cubic AgFeCr4S8 [F-43m, No. 216] by r²SCAN → cell volume per atom 18.2 Å³/atom
CrO2 [Pa-3] by r²SCAN → maximum on-site magnetic moment 2.04 μB, saturation magnetization 0.89 T, abs((N_↑ − N_↓)/(N_↑ + N_↓)) at EF 100 %, energy advantage of parallel spin alignment over the best alternative arrangement 93 meV per magnetic atom; vs measured: CrO2 (P42/mnm): saturation magnetisation = 0.647 T (298 K)
rhombohedral Fe3NiBeSi3 [R3, No. 146] by r²SCAN → ΔEf -0.30 eV per atom
monoclinic lithium magnesium orthosilicate (Li2MgSiO4) [Pc, No. 7] by r²SCAN → ΔEf -2.82 eV per atom
rhombohedral K3Ag3P2 [R-3m, No. 166] by PBE → magnetic moment per atom 0.00 μ_B/atom
trigonal Na2BaS2 [P-3m1, No. 164] by r²SCAN → ΔEf -1.73 eV per atom
PbFCl-type europium oxychloride, U: 5, valence: 3 by r²SCAN+U, with Eu³⁺ and U = 5 eV → r2SCAN+U energy of the highest occupied 4f state -4.0 eV, lowest empty 4f level in r2SCAN+U 1.8 eV
monoclinic Li(NH3)Br [P21/m, No. 11] by r²SCAN+rVV10 → exfoliation energy (E_exf) 16.3 meV Å⁻², ionisation energy of a free-standing layer 5.41 eV, areal magnetization of an isolated monolayer 0 μB per nm², computed smallest direct bandgap minus fundamental bandgap of an isolated layer 0.00 eV, computed band gap shift of the free-standing single layer relative to the bulk -0.16 eV